Calculated properties

formula & symmetry & case & functional & remark & result \\
\hline
Li3TaO4 & P2/c & Pt substituting for Li (site 3 of 3), 1 in 12 & PBEsol+SOC & - & net spin moment of the cell 0.979 μB; largest spin moment on one atom 0.568 μB; largest orbital moment on one atom, in size 0.162 μB \\
TaFePt14 & P4/mmm & neutral antisite iron on the platinum sublattice (site 3 of 5), 32-atom cell & HISS & - & net spin moment of the cell 20.42 μB; largest spin moment on one atom 3.882 μB \\
Cs2Ag2HfSe4 & C222 & substitutional niobium impurity at the hafnium site, 1 in 4 & TM & - & net spin moment of the cell 1 μB; largest spin moment on one atom 0.653 μB \\
IrCo6 & P-6m2 & Fe substituting for Ir, 16.7% Fe & DFT-PBEsol & doubtful: differences from other cells or methods may come from unequal k-meshes, smearings or other settings & net spin moment of the cell 59.42 μB \\
ordered In0.4Al0.6P & C2 & substitutional germanium impurity at the indium site, 1 in 6 & DFT-PBEsol & doubtful: the moment doesn't fit the electron count, so bands are partly filled on this k-mesh & net spin moment of the cell 0.791 μB; largest spin moment on one atom 0.105 μB \\
MgPb2S2Se & I4/mmm & substitutional antimony impurity at the selenium site, 1 in 5 & DFT (r2SCAN) & doubtful: the moment doesn't fit the electron count, so bands are partly filled on this k-mesh & net spin moment of the cell 0.704 μB; largest spin moment on one atom 0.182 μB \\
Mg2InAl3O8 & C2/m & neutral magnesium monovacancy, 28-atom cell & AM05 & - & net spin moment of the cell 2 μB; largest spin moment on one atom 0.445 μB \\
ordered GaP0.625As0.375 & R3m & neutral antisite gallium on the phosphorus sublattice (site 2 of 5), 48-atom cell & BEEF-vdW & doubtful: the moment doesn't fit the electron count, so bands are partly filled on this k-mesh & net spin moment of the cell 0.954 μB; largest spin moment on one atom 0.137 μB \\